DFT results

SrNi2P2 [I4/mmm], (001) surface, ending in half a plane of Sr over P by DFT-r2SCAN → workfunction 1.49 eV